Computed values

Crystal, System, Method, Remark, Result
otherwise H-terminated Si(110), "band of the Si-H stretch of SiH bonded to two Cl and Si (one mode per cell) at the reacting site after the step SiH2Cl2(g) → SiHCl2* + H* (at two bonded surface atoms (bare Si and bare Si)), 1.3 nm² cell", DFT (PBEsol), "not checked against measurements; the product may have lower forms; rough, from few k-points", "infrared intensity (per cell, summed over both in-plane directions) 220 km/mol"
α-cristobalite SiO2(101) with 4.9 NH2 per nm², "band of the rock of CH3 bonded to Si (the 2nd highest in wavenumber of 3 such; 2 modes per cell) at the reacting site after the step N-H* + SiMe3(NMe2) → N-SiMe3* + HNMe2, 1.6 nm² cell", rev-vdW-DF2, not checked against measurements; one of several forms of this termination; the product may have lower forms, "infrared intensity (per cell, field normal to the surface) 2.2 km/mol"